Calculated properties

SiH₂Cl₂ + BH₃ → SiH₃Cl + BH₂Cl (gas-phase ligand exchange) | PBE0-D3(BJ)//ωB97X-D3(BJ) (remark: not checked against measurements) | reaction enthalpy at 298 K -8.4 kJ/mol
the gas-phase reaction HfCpCl3 + SiH(OSiH3)3 → Hf(Si(OSiH3)3)CpCl2 + HCl, second reactant: a molecular model of a hydride; surface modeled: silica | PBE0-D3(BJ)//ωB97X-D3(BJ) (remark: not checked against measurements) | reaction enthalpy at 298 K 181.6 kJ/mol
addition MoO₂F₂(g) + CH₃OH(g) → Mo(OHCH₂O)(OH)F₂(g) | r²SCAN-D4//ωB97X-D3(BJ) (remark: not checked against measurements) | reaction enthalpy at 298 K 90.9 kJ/mol
gas-phase reaction Cu(acac)2 → Cu(acac)(CH3) + CH3C(O)CHCO, acac: acetylacetonate | ωB97M-V//PBE0-D3(BJ) (remark: not checked against measurements) | reaction enthalpy at 298 K 258.8 kJ/mol
gas-phase reaction PH2(NiPr2) → PH3 + iPrN=CMe2 | CCSD(T)//PBE0-D3(BJ) (remark: not checked against measurements) | reaction enthalpy at 298 K 44.8 kJ/mol
gas-phase silylation InCp + SiH4 → In(SiH3) + CpH | r²SCAN-D4//ωB97X-D3(BJ) (remark: not checked against measurements) | reaction enthalpy at 298 K 159.5 kJ/mol
the gas-phase ligand exchange IrF6 + SiH3N(CH3)2 → Ir(N(CH3)2)F5 + SiH3F | r²SCAN-D4//ωB97X-D3(BJ) (remark: not checked against measurements; spin-contaminated; strong spin-orbit coupling is left out) | reaction enthalpy at 298 K -226.7 kJ/mol
gas-phase reaction SiF2I2 → SiF2 + I2 | ωB97M-V//PBE0-D3(BJ) (remark: not checked against measurements) | reaction enthalpy at 298 K 265.6 kJ/mol
gas-phase reaction BH2I → BH2 + I | PBE0-D3(BJ) (remark: not checked against measurements) | reaction enthalpy at 298 K 359.5 kJ/mol | reaction entropy at 298 K and 1 bar 121 J/(mol K)
gas-phase reaction MoCl5 + SiH(OSiH3)3 → MoHCl4 + SiCl(OSiH3)3, second reactant: a molecular model of a hydride; surface modeled: silica | PW6B95-D3(BJ)//ωB97X-D3(BJ) (remark: not checked against measurements) | reaction enthalpy at 298 K -40.8 kJ/mol
the gas-phase reaction Rh(thd)(C2H4)2 + NH3 → Rh(NH2)(C2H4)2 + Hthd, thd: 2,2,6,6-tetramethyl-3,5-heptanedionato | r²SCAN-D4//PBE0-D3(BJ) (remark: not checked against measurements) | reaction enthalpy at 298 K 164.2 kJ/mol
gas-phase reaction B(NEt2)3 → BH(NEt2)2 + EtN=CHMe | ωB97M(2)//PBE0-D3(BJ) (remark: not checked against measurements) | reaction enthalpy at 298 K 133.1 kJ/mol
gas-phase reaction CH3C(CH2)CCH → CH2C(CH2)CCH + H | ωB97M-V//PBE0-D3(BJ) (remark: not checked against measurements) | reaction enthalpy at 298 K 372.6 kJ/mol
the gas-phase ligand exchange RuOF4 + AlH3 → RuH(O)F3 + AlH2F | r²SCAN-D4//ωB97X-D3(BJ) (remark: not checked against measurements; a species has a lower, rearranged form) | reaction enthalpy at 298 K -201.3 kJ/mol
gas-phase conversion of SiHCl₃ to SiCl₃OCHO via protonolysis by HCOOH with release of H₂ | ωB97M-V//ωB97X-D3(BJ) | reaction enthalpy at 298 K -74.5 kJ/mol | Gibbs energy of reaction at 100 °C and 1 bar -57.8 kJ/mol | Gibbs energy of reaction at 200 °C and 1 bar -53.5 kJ/mol | Gibbs energy of reaction at 300 °C and 1 bar -49.4 kJ/mol | Gibbs energy of reaction at 400 °C and 1 bar -45.6 kJ/mol
the gas-phase reaction Si(CH3)3(OCH(CH2N(CH3)2)(CH3)) → Si(CH3)3(OCHCH3) + CH3N(CH2)CH3 | r²SCAN-D4//PBE0-D3(BJ) (remark: not checked against measurements) | reaction enthalpy at 298 K 285.7 kJ/mol
gas-phase reaction BH2Br → BHBr + H | RPBE//PBE0-D3(BJ) (remark: not checked against measurements) | reaction enthalpy at 298 K 406.7 kJ/mol
the gas-phase reaction SiH3(NC4H8) → SiH2 + pyrrolidine, NC4H8: pyrrolidino | CCSD(T)//PBE0-D3(BJ) (remark: not checked against measurements) | reaction enthalpy at 298 K 276.3 kJ/mol
gas-phase reaction WOI → WI + O | PBE0-D3(BJ) (remark: not checked against measurements) | reaction enthalpy at 298 K 694.7 kJ/mol | reaction entropy at 298 K and 1 bar 118 J/(mol K)
gas-phase reaction Zr(N(CH3)2)4 → Zr(N(CH3)2)3 + N(CH3)2 | r²SCAN-D4//PBE0-D3(BJ) (remark: not checked against measurements) | reaction enthalpy at 298 K 339.1 kJ/mol
gas-phase protolysis Rh(C2H4)2Cp + HCl → Rh(C2H4)2Cl + CpH | ωB97M-V//ωB97X-D3(BJ) (remark: this method missed its lab check on transition metals' reaction enthalpies) | reaction enthalpy at 298 K 91.0 kJ/mol | Gibbs energy of reaction at 100 °C and 1 bar 78.3 kJ/mol | Gibbs energy of reaction at 200 °C and 1 bar 74.9 kJ/mol | Gibbs energy of reaction at 300 °C and 1 bar 71.6 kJ/mol | Gibbs energy of reaction at 400 °C and 1 bar 68.5 kJ/mol
gas-phase reaction Sn(dmap)2 + H2O → Sn(OH)(dmap) + Hdmap, dmap: 1-dimethylamino-2-propoxo | CCSD(T)//PBE0-D3(BJ) (remark: not checked against measurements) | reaction enthalpy at 298 K 49.6 kJ/mol
RhCl(PF₃)₂ + Al(CH₃)₃ → Rh(CH₃)(PF₃)₂ + Al(CH₃)₂Cl (gas-phase ligand exchange) | r²SCAN-D4//ωB97X-D3(BJ) (remark: not checked against measurements) | reaction enthalpy at 298 K -38.4 kJ/mol
the gas-phase reaction SiH2(NHtBu)2 → SiH2(NH2)(NHtBu) + Me2C=CH2 | ωB97M(2)//PBE0-D3(BJ) (remark: not checked against measurements) | reaction enthalpy at 298 K 65.8 kJ/mol
gas-phase reaction SiI3N(CH3)2 → SiI2N(CH3)2 + I | ωB97M(2)//PBE0-D3(BJ) | reaction enthalpy at 298 K 289.2 kJ/mol
gas-phase reaction Te(OMe)2 → TeH(OMe) + HCHO | ωB97M(2)//PBE0-D3(BJ) (remark: not checked against measurements) | reaction enthalpy at 298 K 71.0 kJ/mol
gas-phase reaction Ru(C6H6)(tmm) → Ru(tmm) + C6H6, tmm: trimethylenemethane | ωB97M-V//PBE0-D3(BJ) (remark: not checked against measurements; unsure, as CCSD(T) disagrees) | reaction enthalpy at 298 K 278.6 kJ/mol
gas-phase reaction GaMe2Cl + HF → GaMeFCl + CH4 | r²SCAN-D4//PBE0-D3(BJ) | reaction enthalpy at 298 K -102.0 kJ/mol
the gas-phase reaction MoOF4 + Si(OH)(NH2)3 → MoO(OSi(NH2)3)F3 + HF, second reactant: a molecular model of a silanol on nitride; surface modeled: silicon nitride | CCSD(T)//ωB97X-D3(BJ) (ωB97X-V for some structures) (remark: not checked against measurements; the new group bends back onto the metal, which a surface may not allow) | reaction enthalpy at 298 K -55.4 kJ/mol
the gas-phase reaction AlH2(OiPr) → AlH2(OH) + propene | ωB97M(2)//PBE0-D3(BJ) (remark: not checked against measurements) | reaction enthalpy at 298 K 58.6 kJ/mol
gas-phase reaction SiCl3OCH3 → SiHCl3 + HCHO | PBE0-D3(BJ) | reaction enthalpy at 298 K 203.0 kJ/mol | reaction entropy at 298 K and 1 bar 149 J/(mol K)
gas-phase reaction Hf(N(CH3)2)4 + cyclo[NHSiH2NHSiH2] → Hf(NHSiH2NHSiH2N(CH3)2)(N(CH3)2)3, second reactant: a molecular model of a silazane ring of two Si; surface modeled: silicon nitride | ωB97M-V//ωB97X-D3(BJ) (remark: not checked against measurements; the new group bends back onto the metal, which a surface may not allow; a structure keeps a stray imaginary mode; the bond is only partly broken in the product) | reaction enthalpy at 298 K -141.1 kJ/mol | Gibbs energy of reaction at 100 °C and 1 bar -64.0 kJ/mol | Gibbs energy of reaction at 200 °C and 1 bar -44.0 kJ/mol | Gibbs energy of reaction at 300 °C and 1 bar -24.5 kJ/mol | Gibbs energy of reaction at 400 °C and 1 bar -5.2 kJ/mol